Calculated properties

crystal, system, theory, remark, magnitude of the difference between its faces' vacuum levels [eV]
a free-standing (110) film of 8 cation layers cut from tetragonal (P42/nmc) HfO2, "indexed on a 3.6 × 3.6 × 5.2 Å cell, with 2 H2O taken up on each face per 26 Å² cell", PBEsol on r2SCAN+rVV10 geometries, not checked against measurements; it may have no barrier to the lower form; sensitive to the arrangement of H; only metastable, 0.00